DFT results

| compound | space group | case | theory | remark | result |
|---|---|---|---|---|---|
| Ga4AlN2P3 | - | (11-20) film, about 7 Å thick (on the ordered crystal's own axes), with As for the outermost P | DFT (PBEsol) | - | electron affinity χ 4.20 eV |
| AgYSe2 | #19 | Hf_{Y}, 1 of 8 replaced | vdW-DF-cx | - | theoretical largest gap near E_F 0.987 eV; theoretical E_gap (HOMO-LUMO) 0.000 eV |
| Zn2Ag5Ba | #71 | (010) facet, d_slab = 11.4 Å | DFT (PBEsol) | doubtful | D(E) averaged from about 0.2 eV below to about 0.2 eV above E_F 0.389 states/eV per atom |
| GeSbTe3 | P21/m | sheet, 1 layer | hybrid DFT (HSE06) | - | D(E) averaged from about 0.2 eV below to about 0.2 eV above E_F 0.416 states/eV per atom |
| Cr2Zr3N5 | #12 | (100) facet, d_slab = 17.5 Å | hybrid DFT (HSE06) | doubtful: it includes the strain energy of another functional's geometry | specific surface energy 1.79 J/m2 |
| NaAg2InCl6 | R3 | Sn substituting for In, 1 in 4 | hybrid DFT (HSE06) | doubtful | theoretical largest gap near E_F 1.294 eV |
| ScLu3C3 | #9 | - | PET-OMat-S (machine-learned potential) | - | volume 15.5 Å3/atom |
| V2ZnN | R-3m | (11-20) surface, 7.1 Å film | DFT (PBEsol) | - | D(E) averaged from about 0.2 eV below to about 0.2 eV above E_F 0.739 states/eV per atom |